## tetragonal Ti$_{5}$NiGa$_{4}$ (P4/mmm, #123), (110) face, t$_{film}$ = 7.8 Å
DFT-PBEsol results
work function φ: 4.09 eV

## orthorhombic CoAl$_{3}$ (Cmcm, #63), neutral missing Al atom (12-fold site), 24-atom supercell
DFT-r2SCAN results
avg. 1NN radial relaxation around the defect (+ outward, − inward): -0.045 Å
maximum host-atom displacement: 0.221 Å

## cubic ReSTe (F$\bar{4}$3m, #216), substitutional Cd impurity at the Re site, on 1 of 16 sublattice sites
DFT-HSE06 results
remark: doubtful: it includes the strain energy of another functional's geometry
substitution energy: 2.94 eV

## tetragonal V$_{4}$Fe$_{5}$Al (P4/mmm, #123)
DFT-r2SCAN results
remark: doubtful
DOS near E$_{F}$ (about ±0.2 eV): 0.612 states/eV per atom
DOS spin polarization near E$_{F}$: 41.47 %
largest single-site spin moment (m$_{max}$): 2.272 μ_B

## tetragonal Ni$_{5}$Ga$_{2}$Si (I4/mmm, #139)
SevenNet-0 (machine-learned potential) results
heat of formation: -0.40 eV atom⁻¹

## orthorhombic SrCu$_{2}$O$_{3}$ (Cmmm, #65), substitutional Ce impurity at the Sr site, on 1 of 6 sublattice sites
DFT-PBEsol results
lattice parameter a: 3.951 Å
unit-cell parameter b: 11.38 Å
c-axis lattice parameter: 3.426 Å
average distance from the impurity site to the 8 nearest atoms: 2.426 Å
volume change per atom: -1.288 %

## HfZr2 (P6/mmm), neutral Zr vacancy, 36-atom cell
DFT-PBEsol results
DOS near E$_{F}$ (about ±0.4 eV): 1.061 states/eV per atom

## HfAu2Zn, (110) film, about 9 Å thick, with Zr for the outermost Hf
DFT-r2SCAN results
DOS near E$_{F}$ (about ±0.2 eV): 0.580 states/eV per atom